First-principles data

* non-crystalline Ga2O3, O atom (bonded to 3 Ga; 2.90 Å from the defect) at an O vacancy holding two H (charge +2; as one H on metal and a hydroxyl; the missing O was bonded to 3 Ga; nearest metals Ga at 1.8 Å, Ga at 1.8 Å, Ga at 2.6 Å, Ga at 3.1 Å and Ga at 3.5 Å): r2SCAN (remark: such values missed their lab check; a learned potential made the glass) quadrupole coupling C_Q of ¹⁷O 6.02 MHz, field-gradient asymmetry η 0.42
* ligand-exchange intermediate for CrO2Cl2(g) + BH3(g) → CrH(O)2Cl(g) + BH2Cl(g), 2S+1 = 1, both reactant-side and product-side bonds present: ωB97X-D3(BJ) Cr-Cl distance (bond that the reaction breaks) 2.31 Å, Cr-Cl Mayer bond order (bond that the reaction breaks) 0.65, B-H distance (bond that the reaction breaks) 1.32 Å, B-H Mayer bond order (bond that the reaction breaks) 0.48, Cr-H distance (bond that the reaction forms) 1.70 Å, Cr-H Mayer bond order (bond that the reaction forms) 0.43
* the gas-phase dissociation c-C4HF7⁻ (much stretched) → c-C4F7 + H⁻, parent molecule: heptafluorocyclobutane: ωB97M-V//ωB97X-D3(BJ) (remark: not checked against measurements) dissociation energy at 0 K 3.78 eV
* 5-layer stack of MoS2 in AbA BaB AcA CaC AcA stacking, site letters run upward through the stack, cations lowercase and anions uppercase: rev-vdW-DF2 (remark: not checked against measurements) spacing between the facing atomic planes of layers 1 and 2 (from the bottom) 3.040 Å, spacing between the facing atomic planes of layers 2 and 3 (from the bottom) 3.014 Å, spacing between the facing atomic planes of layers 3 and 4 (from the bottom) 3.039 Å, spacing between the facing atomic planes of layers 4 and 5 (from the bottom) 3.040 Å
* Mn(OH)2 + O channel of gas-phase MnO(OH)2 dissociation: PBE0-D3(BJ)//ωB97X-D3(BJ) (remark: not checked against measurements; the double hybrid and the other functionals disagree) bond dissociation energy at 0 K 2.99 eV
* tetragonal P42/nmc phase of ZrO2 with Gd (6.25% of cation sites) and Ge (3.12% of cation sites), charge-balanced by vacancies on 1.56% of the O sublattice, cell and ions relaxed to zero stress, single Zr29Gd2GeO63 SQS cell: PBEsol (remark: not checked against measurements) mean optical permittivity 5.47
* α-quartz SiO2 (P3221), interstitial F next to interstitial H, in its lowest form at each charge: HSE06 (remark: the pair may not be bound; not checked against measurements) relaxation volume (charge -2, Fermi level at the valence band top) 24.4 Å³, relaxation volume (charge -2, Fermi level at the conduction band bottom) -9.3 Å³, slope of the formation energy with tensile biaxial strain in the (001) plane (charge -2, Fermi level at the valence band top) -80 meV/%, slope of the formation energy with tensile strain under uniaxial stress along [100] (charge -2, Fermi level at the valence band top, minimum over orientations) -46 meV/%, slope of the formation energy with tensile strain under uniaxial stress along [100] (charge -2, Fermi level at the valence band top, maximum over orientations) -26 meV/%
* a single Cu adatom on W(110) with Bi in a quarter of its top layer: RPBE (remark: not checked against measurements; the adatom is metastable, as it's lower once it enters or rearranges the surface; probably depends on the cell's size; the added element's arrangement is assumed) barrier for exchange with a surface atom 0.795 eV
* polar orthorhombic (Pca21) Hf0.5Zr0.5O2 with Al on 3.12% of the cation sites and Ta on 3.12% of the cation sites, stress-free, one quasi-random Hf15Zr15AlTaO64 cell, single domain, axis 1 the long one and 3 along the polarization as counted from fluorite: LDA (remark: not checked against measurements) piezoelectric constant e33 -1.68 C/m², piezoelectric constant e31 -1.52 C/m², piezoelectric constant e32 -1.61 C/m², piezoelectric constant e15 -0.24 C/m², piezoelectric constant e24 0.75 C/m²
* Cl:Si0.5Ge0.5(100)-2×1 with one terminal Cl on each of the two atoms of every dimer, recoil ejection of GeCl from the surface, kick 25° from the outward normal at a random open azimuth to the group GeCl as a whole, which has 2 Ge-Ge and 1 Ge-Si bonds to the surface and whose Ge lies 2.05 Å below the highest atom, 1.22 nm² cell at 0 K: r²SCAN molecular dynamics (remark: not checked against measurements; the threshold for a recoil of one of its atoms alone could be quite different) threshold recoil energy 6.84 eV, ratio of the threshold recoil energy to the frozen-atom removal energy 1.35
* SiH3N(CH3)2* → N(CH3)2* + SiH3* on Co/Si-terminated CoSi(100): rev-vdW-DF2 (remark: not checked against measurements) reaction energy (each species adsorbed separately) -0.02 eV
* ZB gallium(III) arsenide, Ga-site Cr (Cr_{Ga}): DD-RSH-CAM (remark: may be too deep; this method missed its lab check on levels) emission width at 300 K (electron capture at charge 0) 0.23 eV